the reaction Rh(C2H4)2(acac)* → Rh(CH3C(O)CHC(CH2)O)(C2H4)2* + H* on Rh(111) precovered with 23.5 B per nm² (1.57 nm² cell, acac: acetylacetonate) was studied in harmonic transition-state theory on RPBE//rev-vdW-DF2 (remark: the layer has a lower arrangement that the search missed; the search may have missed a lower arrangement of the layer), where its common logarithm of the reaction probability per molecule striking the surface from the gas at 300 °C equals -17.7.
AlFI2(ads) → AlFI(ads) + I(ads) on CoAl(110) with mixed Al/Co termination was studied in harmonic transition-state theory on rev-vdW-DF2 (remark: this method missed its lab check on barriers), where its common logarithm of the reaction probability per molecule striking the surface from the gas at 300 °C equals 0.0.
Within harmonic transition-state theory on RPBE//rev-vdW-DF2, the elementary step RuO4* → RuO3* + O* on NH-covered Ru(0001) with 5.9 preadsorbed NH per nm² (1.02 nm² of surface per periodic cell) (remark: may be too fast, as any rise to the separated fragments isn't counted) is found to have a base-10 logarithm of the reaction probability per incident gas molecule at 300 °C, if not blocked by the layer of 0.0.
Within harmonic transition-state theory on rev-vdW-DF2, the reaction AlH3(N(CH3)3)* → AlH3* + N(CH3)3* on Ir(111) precovered with 11.6 F per nm² (1.03 nm² of surface per periodic cell) (remark: this method missed its lab check on clean surfaces' barriers; only an estimate, as no saddle converged; may be too fast, as any rise to the separated fragments isn't counted) is found to have a base-10 logarithm of the reaction probability per incident gas molecule at 300 °C, if not blocked by the layer of 0.0.
Within harmonic transition-state theory on RPBE//rev-vdW-DF2, the reaction RhH(PF3)4* → RhH(PF3)3* + PF3* on Si-terminated MnP-type RhSi(011) (axes b < a < c) precovered with 5.1 I per nm² (1.58 nm² of surface per periodic cell) (remark: the layer rearranges into a higher form than its reference, and a lower one may exist; the search may have missed a lower arrangement of the layer; may be too fast, as any rise to the separated fragments isn't counted) is found to have a base-10 logarithm of the reaction probability per incident gas molecule at 300 °C, if not blocked by the layer of -28.7.
the reaction Mo((CH3)3CN)2(N(CH3)2)2* → Mo((CH3)3CN)2(CH3NCH2)(N(CH3)2)* + H* on Mo(110) precovered with 1.1 (CH3)3CN per nm² (1.75 nm² of surface per periodic cell) was studied in harmonic transition-state theory on optB88-vdW//rev-vdW-DF2 (remark: the same calculation in rev-vdW-DF2 missed its lab check on clean surfaces' barriers; may be too fast, as any rise to the separated fragments isn't counted), where its base-10 logarithm of the reaction probability per incident gas molecule at 300 °C, if not blocked by the layer equals 0.0.
Within harmonic transition-state theory on rev-vdW-DF2, the reaction Ni(iPr-amd)2* → Ni(CH3CH(CH2)NC(CH3)NCH(CH3)CH3)(iPr-amd)* + H* on Al/Ni-terminated NiAl(110) precovered with 8.5 H per nm² (1.64 nm² cell, iPr-amd: N,N'-diisopropylacetamidinate) (remark: this method missed its lab check on clean surfaces' barriers; any barrier to entering the layer is left out; may be too fast, as any rise to the separated fragments isn't counted) is found to have a base-10 logarithm of the reaction probability per incident gas molecule at 300 °C, if not blocked by the layer of -9.3.
AlH(CH3)2* dissociation to AlH(CH3)* and CH3* on the Al-terminated RuAl(100) surface at a precoverage of 22.3 Ru nm⁻² (1.07 nm² of surface per periodic cell) was studied in harmonic transition-state theory on optB88-vdW//rev-vdW-DF2 (remark: the same calculation in rev-vdW-DF2 missed its lab check on clean surfaces' barriers; the barrier may be far too high, as the path may not begin at the reactant's lowest pose; the program warned about an electronic state; the layer is metastable; may be too fast, as any rise to the separated fragments isn't counted; further bonds break past the saddle), where its common logarithm of the reaction probability per molecule striking the surface from the gas at 300 °C equals 0.0.
Within harmonic transition-state theory on RPBE//rev-vdW-DF2, the reaction Cu(hfac)2* → Cu(CF3C(O)CC(CF3)O)(hfac)* + H* on Al-terminated θ-CuAl2(001) precovered with 15.9 Al per nm² (1.83 nm² cell, hfac: hexafluoroacetylacetonate) (remark: only an estimate, as no saddle converged; may be too fast, as any rise to the separated fragments isn't counted) is found to have a common logarithm of the reaction probability per molecule striking the surface from the gas at 300 °C of -4.3.
the reaction TiCpCl3* → TiCl3* + (Cp)* on Si-terminated C54-TiSi2(111) was studied in harmonic transition-state theory on RPBE//rev-vdW-DF2 (remark: DFT didn't follow the whole path), where its common logarithm of the reaction probability per molecule striking the surface from the gas at 300 °C equals -23.6.
Within harmonic transition-state theory on r²SCAN+rVV10//rev-vdW-DF2, the fragmentation SiI3CH3(a) → CH3(a) + SiI3(a) on (210)-oriented TiSi with silicon termination (axis convention b < c < a) (remark: the same calculation in rev-vdW-DF2 missed its lab check on barriers; only an estimate, as no saddle converged; further bonds break past the saddle) is found to have a common logarithm of the reaction probability per molecule striking the surface from the gas at 300 °C of -0.7.
the elementary step MoF5* → MoF4* + F* on the Si termination of tetragonal MoSi2(112) at 7.3 nm⁻² H precoverage (1.24 nm² of surface per periodic cell) was studied in harmonic transition-state theory on optB88-vdW//rev-vdW-DF2 (remark: the same calculation in rev-vdW-DF2 missed its lab check on clean surfaces' barriers; the layer rearranges into a higher form than its reference, and a lower one may exist; no saddle, as the path falls straight to the products; may be too fast, as any rise to the separated fragments isn't counted; further bonds break past the saddle), where its base-10 logarithm of the reaction probability per incident gas molecule at 300 °C, if not blocked by the layer equals 0.0.
Within harmonic transition-state theory on r²SCAN+rVV10//rev-vdW-DF2, the reaction CO2* → CO* + O* on Si-terminated TaSi2(10-12) (remark: the same calculation in rev-vdW-DF2 missed its lab check on barriers) is found to have a common logarithm of the reaction probability per molecule striking the surface from the gas at 300 °C of -1.1.
the reaction Si3H8* → SiH3SiHSiH3* + H* on Ru/Si-terminated CsCl-type RuSi(110) precovered with 1.2 dmbd per nm² (1.7 nm² cell, dmbd: 2,3-dimethylbutadiene) was studied in harmonic transition-state theory on RPBE//rev-vdW-DF2 (remark: the surface itself rearranges), where its base-10 logarithm of the reaction probability per incident gas molecule at 300 °C, if not blocked by the layer equals 0.0.